First-principles data

We ran r2SCAN on L12 VPt₃ (under biaxial strain of -1.5% in the (111) plane) and found that its density of states within about 0.2 eV of the Fermi energy is 0.919 states/eV per atom, its mean Fermi velocity ⟨vF⟩ is 3.131 10⁵ m/s, its spin polarization near EF is 59.91 % and its maximum site-projected spin moment is 1.689 μB. In the lab, unstrained VPt3 (phase not stated) shows an ordered moment of 1 μB (for V, 1.7 K, atomically ordered). When WTiSe₂Te₂ in P6̄m2, #187 is calculated with PBEsol, the density of states within about 0.2 eV of the Fermi energy is 0.435 states/eV per atom. When MgAl₂ in I4/mmm, #139 (P = 4 GPa) is calculated with r2SCAN, the density of states within about 0.2 eV of the Fermi energy is 0.353 states/eV per atom and the mean Fermi velocity ⟨vF⟩ is 11.34 10⁵ m/s. When Ti₂TaPd₃Si₃ in Amm2, #38 ([010]–[100] shear strain: +4.5%) is calculated with LDA, the density of states within about 0.2 eV of the Fermi energy is 0.507 states/eV per atom. When ordered Si₀.₅Ge₀.₁₂₅Sn₀.₃₇₅ in P2, #3 (under biaxial strain of -3% in the (001) plane) is calculated with PBE, the density of states within about 0.2 eV of the Fermi energy is 0.052 states/eV per atom, the strain energy per atom is 16.31 meV/atom and the average in-plane normal stress (+ tensile, − compressive) is -3.434 GPa. When TcN in P6₃/mmc, #194 is calculated with AM05, the density of states within about 0.2 eV of the Fermi energy is 0.650 states/eV per atom and the mean Fermi velocity ⟨vF⟩ is 5.484 10⁵ m/s. When ε-NbN (P63/mmc configuration 1 prior to optimization) is calculated with PBEsol, the density of states within about 0.2 eV of the Fermi energy is 0.581 states/eV per atom. We ran PBEsol+SOC on LiCdIn₂ in F4̄3m, #216 (remark: doubtful) and found that its density of states within about 0.2 eV of the Fermi energy is 0.456 states/eV per atom and its mean Fermi velocity ⟨vF⟩ is 9.831 10⁵ m/s. We ran SCAN on AgInSn in F-43m and found that its density of states within about 0.2 eV of the Fermi energy is 0.276 states/eV per atom and its mean Fermi velocity ⟨vF⟩ is 10.29 10⁵ m/s. We ran LDA on Nb₄CN₃ in Pm3̄m, #221 and found that its density of states within about 0.2 eV of the Fermi energy is 0.500 states/eV per atom. We ran r2SCAN on SnGeSi in P3m1, #156 (-2% strain applied along the [112̄0] axis) and found that its density of states within about 0.2 eV of the Fermi energy is 0.021 states/eV per atom, its strain energy per atom is 3.599 meV/atom and its axial stress under uniaxial loading (tensile positive) is -2.276 GPa. We ran PBE on PbSi₂Ge₃ in P3m1, #156 and found that its density of states within about 0.2 eV of the Fermi energy is 0.140 states/eV per atom. When ordered PtSi₀.₂₅Ge₀.₇₅ in I4mm, #107 (fixed Ni₄SiGe₃ cell) is calculated with r2SCAN, the density of states within about 0.2 eV of the Fermi energy is 0.111 states/eV per atom. When MoRh in R3̄m, #166 (under biaxial strain of -1% in the (0001) plane) is calculated with PBE, the density of states within about 0.2 eV of the Fermi energy is 0.939 states/eV per atom, the mean Fermi velocity ⟨vF⟩ is 5.849 10⁵ m/s, the strain energy per atom is 5.481 meV/atom and the average in-plane normal stress (+ tensile, − compressive) is -5.752 GPa. When CoPdGe2 in Pmn21 is calculated with LDA, the density of states within about 0.2 eV of the Fermi energy is 0.382 states/eV per atom. We ran rev-vdW-DF2 on SnReSe₄ in P2/m, #10 (P = 1 GPa) and found that its density of states within about 0.2 eV of the Fermi energy is 0.640 states/eV per atom and its maximum site-projected spin moment is 0.000 μB.